Calculated properties

r2SCAN predicts that Sb substituting for Te (next to 5 Ba and 1 Ca) in Ba3CaTe4 (space group Cmmm) (1 in 16) (remark: doubtful) has a largest on-site spin moment of 0.545 μ_B.
r2SCAN+D3(BJ) gives Na3VBr6 (100) (space group C2) (6.7 Å thick film) a largest on-site spin moment of 1.884 μ_B.
r2SCAN+rVV10 predicts that LaCrOSe2 (010) (space group C2/m) (7.7 Å thick film) has a largest on-site spin moment of 3.418 μ_B.
LDA gives the neutral V_Si defect (site 2 of 12) in ordered Sn0.0625Ge0.1875Si0.75 (space group P1) (simulation box of 48 atoms) a largest on-site spin moment of 0.000 μ_B.
optB88-vdW gives SrMn2F6 (10-11) (space group P-31m) (3.5 Å thick film) a largest on-site spin moment of 4.609 μ_B.
r2SCAN+rVV10 gives Cs2MnCl6 (space group Fm-3m) a largest on-site spin moment of 3.002 μ_B.
HSE06 predicts that Ti2FePtN (space group Cmmm) has a largest on-site spin moment of 2.931 μ_B.
LAK gives the neutral V_N defect in RbC2N2I3 (space group Pmmn) (simulation box of 32 atoms) (remark: doubtful: differences from other cells or methods may come from unequal k-meshes, smearings or other settings) a largest on-site spin moment of 0.465 μ_B.
MGGAC gives MnHgC4N4S4 (space group P1) a largest on-site spin moment of 4.442 μ_B.
HSE06 predicts that KRhF6 (11-20) (space group R-3) (3.7 Å thick film) has a largest on-site spin moment of 1.185 μ_B.
r2SCAN+D4 predicts that HCuOF (space group P21/c) has a largest on-site spin moment of 0.719 μ_B.
r2SCAN gives CuFeCl3Br (space group P1) a largest on-site spin moment of 3.779 μ_B.
r2SCAN+D3(BJ)-ATM gives La substituting for Ta in Ba2BiTaO6 (space group R-3) (1 in 4) a largest on-site spin moment of 0.203 μ_B.
PBEsol gives BaRuO4 (space group P21/c) a largest on-site spin moment of 0.855 μ_B.
HSE03 gives 2H-vanadium diselenide (space group P63/mmc) a largest on-site spin moment of 1.339 μ_B.
PBEsol gives the neutral V_O defect in K3ReC4N4O2 (space group P-1) (simulation box of 28 atoms) (remark: doubtful: the result may have an error that comes from the set-up or the analysis) a largest on-site spin moment of 0.401 μ_B.
PBEsol predicts that PrC3O6H3 (space group R3m) has a largest on-site spin moment of 1.912 μ_B.
HSE06 predicts that the (110) surface of SrV3O8 (space group C2/m) (4.7 Å film) has a largest on-site spin moment of 0.847 μ_B.
mBEEF predicts that RbCrSe2 (space group R3m) has a largest on-site spin moment of 3.256 μ_B.
r2SCAN predicts that plutonium oxyfluoride (100) (space group P4/nmm) (5.9 Å thick film) has a largest on-site spin moment of 5.010 μ_B.
HSE06 gives the Rh_Zn defect in Ag2ZnSiO4 (space group Pc) (sublattice concentration 1/4) (remark: doubtful: two programs disagree under PBEsol) a largest on-site spin moment of 2.110 μ_B.
In experiments on NiTiO3 (R-3), the ordered moment is 2.25 μB (ilmenite, for Ni). PBEsol gives ilmenite NiTiO3 (space group R-3) (remark: not the ground state) a largest on-site spin moment of 1.506 μ_B.
PBE0-1/3 gives the Se_I defect (site 1 of 2) in S4O15I2 (space group P1) (with 25% selenium) (remark: doubtful: differences from other cells or methods may come from unequal k-meshes, smearings or other settings) a largest on-site spin moment of 0.283 μ_B.
TASK gives double perovskite Ba2CoReO6 (remark: not the ground state; doubtful) a largest on-site spin moment of 2.603 μ_B.
PBEsol gives AgCr4AlS8 (space group F-43m) (remark: not the ground state) a largest on-site spin moment of 2.747 μ_B.
HSE06 gives CaMo2O6 (space group C2/m) a largest on-site spin moment of 0.847 μ_B.
PBEsol predicts that the Re_Ga defect in delafossite copper gallium oxide (with 14.3% rhenium) has a largest on-site spin moment of 1.268 μ_B.
PBEsol gives ScCr2AlO6 (space group R3) a largest on-site spin moment of 2.521 μ_B.
HSE12s predicts that holmium orthovanadate (001) (space group I41/a) (11.1 Å thick film) has a largest on-site spin moment of 3.953 μ_B.
r2SCAN predicts that a neutral Sc-on-Sr antisite in Sr2ScRuO6 (space group C2/m) (30-atom cell) (remark: not the ground state) has a largest on-site spin moment of 1.589 μ_B.
PBEsol+SOC gives Cs2CrF6 (space group Fm-3m) a largest on-site spin moment of 1.886 μ_B and a largest orbital moment magnitude on any atom of 0.304 μ_B.
r2SCAN gives the Ge_As defect in ScAsO3 (space group R3m) (sublattice concentration 1/7) (remark: doubtful: two programs disagree under PBEsol) a largest on-site spin moment of 0.342 μ_B.